DFT results

When Sr2FePdO6 [I4/m] is calculated with r2SCAN, the volume is 12 Å³/atom.